Within r2SCAN+rVV10, Pmmn Ag3Sn(100) grown on Cmc2_1 BaZnF4(110) (remark: this method failed a lab check: work of separation) is found to have a work of separation per unit area of 0.42 J/m².

Within r2SCAN+rVV10, Pnnm CrB4(101) grown on Pm-3m ErMg(110) is found to have a work of separation per unit area of 3.21 J/m², a shortest nearest-neighbor distance across the interface of 2.36 Å and a work function difference (CrB4 minus ErMg) of 1.52 eV.

Within a dielectric-dependent hybrid + SOC, the PbTi0.5Zr0.5O3–Ag0.5K0.5NbO3 heterointerface on a (001) PbSnO3 substrate is found to have a ΔE_v (PbTi0.5Zr0.5O3 relative to Ag0.5K0.5NbO3) of 0.487 eV, a calculated band gap of PbTi0.5Zr0.5O3 of 3.163 eV and a calculated band gap of Ag0.5K0.5NbO3 of 2.658 eV.

F-43m SiC(110) with a F-43m SiGe(110) overlayer was studied in r2SCAN+rVV10 with HSE06 band edges, where its ΔE_v (SiGe relative to SiC) equals 1.77 eV and its ΔE_c (SiGe relative to SiC) equals 0.55 eV.

Within r2SCAN+rVV10, Fm-3m Pd(110) grown on P-4m2 AlGaAs2(100) [zincblende (110)] is found to have a shortest nearest-neighbor distance across the interface of 2.39 Å and a dipole potential step across the interface of 0.12 eV.

the interface between LaS and 3C-SiC(100) was studied in r2SCAN with HSE06 band edges (remark: this method failed its lab check), where its Schottky barrier height for electrons equals 1.18 eV and its Schottky barrier height for holes equals 1.04 eV.

Fm-3m Xe(100) with a Fm-3m Rb2Te(111) overlayer was studied in r2SCAN+rVV10 with HSE06 band edges, where its ΔE_v (Rb2Te relative to Xe) equals 4.37 eV and its ΔE_c (Rb2Te relative to Xe) equals -0.08 eV.

Within r2SCAN+rVV10, the interface between Re(0001) and ZrO2(001) (baddeleyite structure) (remark: this method failed a lab check: a work of adhesion's change between two substrates) is found to have an interface separation energy of 1.87 J/m², an interfacial work of adhesion (bounded above by 2γ of the metal) of 1.87 J/m² and a contact angle θ of 115 degrees.

Within r2SCAN+rVV10 with HSE06 band edges, P6/mmm AlB2(0001) on R-3 ZnTiO3(0001) (remark: this method failed a lab check: a barrier's change between two metals on one substrate) is found to have a Schottky barrier height for electrons of 0.56 eV and a Schottky barrier height for holes of 4.20 eV.

the Na0.5K0.5NbO3–Bi0.5La0.5ScO3 heterointerface on a (001) Na0.5K0.5NbO3 substrate was studied in a dielectric-dependent hybrid + SOC, where its ΔE_v (Na0.5K0.5NbO3 relative to Bi0.5La0.5ScO3) equals -0.907 eV, its calculated band gap of Na0.5K0.5NbO3 equals 3.067 eV and its calculated band gap of Bi0.5La0.5ScO3 equals 3.773 eV.

Within dielectric-dependent PBE0, the Zr0.6Al0.4O1.8/Ge interface (remark: a learned potential made the glass; this method failed its lab check) is found to have a calculated band gap of the dielectric of 6.079 eV.

P4_2/mnm MoO2(001) grown on Fmmm Cs2P3(001) was studied in r2SCAN+rVV10 (remark: this method failed a lab check: work of separation), where its work of separation per unit area equals 0.45 J/m².

Within r2SCAN+rVV10, the interface between Ba(110) and N-terminated Ta2N(−12−11) (ε-Fe2N type) is found to have an interface separation energy of 1.59 J/m², an interfacial work of adhesion (bounded above by 2γ of the metal) of 0.80 J/m², a contact angle θ of 0 degrees and an interlayer distance at the interface of 1.79 Å.

the interface between Rh(111) and Ca-terminated CaSnO3(010) (orthorhombic perovskite type) was studied in r2SCAN+rVV10, where its interlayer distance at the interface equals 2.32 Å.

Within r2SCAN+rVV10 with HSE06 band edges, the Pm-3m ScPt3(100)/Fd-3m MgIn2S4(100) contact (remark: this method failed a lab check: a barrier's change between two metals on one substrate) is found to have a Schottky barrier height for electrons of 0.33 eV and a Schottky barrier height for holes of 2.39 eV.

Within r2SCAN+rVV10, Ia-3 Ho2O3(110) grown on Fm-3m GeTe(110) is found to have a work of separation per unit area of 0.81 J/m², a shortest nearest-neighbor distance across the interface of 1.87 Å and a dipole potential step across the interface of -1.58 eV.

Ni3W on amorphous SiO2 was studied in r2SCAN with HSE06 band edges (remark: a learned potential made the glass; doubtful), where its Schottky barrier height for holes equals 4.96 eV.

Fd-3m Si(100) grown on Pnma Sr2Si(100) was studied in r2SCAN+rVV10, where its work of separation per unit area equals 2.11 J/m², its shortest nearest-neighbor distance across the interface equals 2.43 Å and its dipole potential step across the interface equals 2.67 eV.

Fm-3m AgCl(111) grown on R-3m Bi2Te3(0001) was studied in r2SCAN+rVV10, where its work of separation per unit area equals 0.43 J/m², its shortest nearest-neighbor distance across the interface equals 2.84 Å and its dipole potential step across the interface equals 1.63 eV.

Fd-3m Si(110) grown on I-42d CuGaSe2(110) was studied in r2SCAN+rVV10, where its work of separation per unit interface area equals 1.99 J/m², its distance between the closest film and substrate atoms equals 2.25 Å and its potential energy step across the interfacial dipole layer equals 0.27 eV.

the interface between Co(0001) and RuSi(110) (caesium chloride type) was studied in r2SCAN+rVV10, where its interlayer distance at the interface equals 2.04 Å.

Within HSE06 + SOC, the Ge0.59375Si0.40625–Ge0.71875Si0.28125 heterointerface on a (001) Si0.25Ge0.75 substrate is found to have a ΔE_c (Ge0.71875Si0.28125 relative to Ge0.59375Si0.40625) of 0.136 eV, a ΔE_v (Ge0.59375Si0.40625 relative to Ge0.71875Si0.28125) of -0.078 eV, a calculated band gap of Ge0.59375Si0.40625 of 0.860 eV and a calculated band gap of Ge0.71875Si0.28125 of 0.917 eV.

Within r2SCAN+rVV10 with HSE06 band edges, the P4/nmm ZrSiS(001)/F-43m ScPdSb(110) contact (remark: this method failed a lab check: a barrier's change between two metals on one substrate) is found to have a Schottky barrier height for electrons of 0.57 eV and a Schottky barrier height for holes of -0.17 eV.

amorphous Nb0.7Si0.3O2.35 on SiGe was studied in r2SCAN with hybrid band edges (remark: a learned potential made the glass; this method failed its lab check), where its conduction band offset (Nb0.7Si0.3O2.35 minus SiGe) equals 0.455 eV and its valence band offset (barrier for holes from SiGe into Nb0.7Si0.3O2.35) equals 4.378 eV.